According to DFT-r2SCAN, HfZr3AlN3 (space group No. 187) has an E_f of -1.6 eV/atom.
According to PET-OMAD-S (machine-learned potential), Ta6CN2 (space group No. 149) has a V/N of 13 Å3/atom.
At the DFT-PBEsol level, Pt6GeSi2 (space group No. 174) (under biaxial strain of -1.5% in the (0001) plane) shows an electronic density of states near the Fermi level (within about 0.2 eV) of 0.202 states/eV per atom, an E(ε) − E(0) of 4.159 meV per atom and a mean in-plane normal stress in the tension-positive convention of -3.115 GPa.
According to PET-MAD-S 1.6 (machine-learned potential), Pb2MgSn2Te5 (space group No. 99) has a V/N of 32 Å3/atom.